Within LAK, an O vacancy in a stack of amorphous HfO2 between TiN(111) electrodes with 5.2 more O per nm² (7.3 Å from the electrode's outer plane at interface 1, in the amorphous HfO2, at a site bonded to 3 Hf, 8.6×10¹³ per cm²) (remark: one site in one model; includes a wider rearrangement of the stack; far spins add noise; not checked against measurements) is found to have a formation energy at the electrode's Fermi level (against O2 molecules) of 4.87 eV, a scavenging energy to move this site's O into the electrode (negative if favourable) (between the electrode's inner atoms) of 6.26 eV, a scavenging energy to move this site's O into the electrode (negative if favourable) (in a vacancy of N that the electrode already has) of 0.08 eV and an energy to move this site's O to the nearer interface (negative if favourable) of -1.06 eV.